Fe5Ge3 (space group Im-3m)
functional: HSE
net spin moment: 1.48 μB per atom
experimental value: Fe5Ge3 (B8_2, P63/mmc): saturation moment per atom = 1 μB (0 K)

Al2 Ba3 Sn2, thin film exposing the (100) face, thickness ≈ 11 Å, In substituted for the outermost Al
functional: rev-vdW-DF2
average DOS within approximately ±0.2 eV of the Fermi level: 1.035 states/eV per atom

Br1 Po1 Sc1 (space group Pmmn), nanosheet, thickness 1 layer
functional: r2SCAN+D3(BJ)-ATM
E_vac − E_VBM: 4.91 eV

MgGeN2 (space group I-42d)
functional: LDA
ΔHf: -0.88 eV/atom

ZrPdNiSn (space group F-43m)
functional: LDA
average DOS within approximately ±0.2 eV of the Fermi level: 0.527 states/eV per atom
⟨vF⟩: 4.084 10⁵ m/s

As2 Lu1 P6 Te8 Y15 (space group Cm)
functional: r2SCAN+SOC
average DOS within approximately ±0.4 eV of the Fermi level: 0.346 states/eV per atom

C5 Ge2 Si3 (space group Imm2)
functional: GGA-PBEsol
average DOS within approximately ±0.4 eV of the Fermi level: 0.141 states/eV per atom

Na2TiF6 (space group P-31m), neutral Na vacancy, 27-atom cell, from the pure elements
functional: r2SCAN+D3(BJ)
defect formation enthalpy ΔHf: 7.28 eV